NaBiTe2 (space group #227) by r2SCAN meta-GGA -> calculated density 6.16 g/cm³, energy above the convex hull of competing phases -54 meV atom⁻¹, cohesive energy Ec 2.62 eV per atom
BiW2Se2S2BrCl2 (space group P1) by r2SCAN meta-GGA -> calculated density 6.10 g/cm³, energy above the convex hull of competing phases 27 meV atom⁻¹, cohesive energy Ec 4.16 eV per atom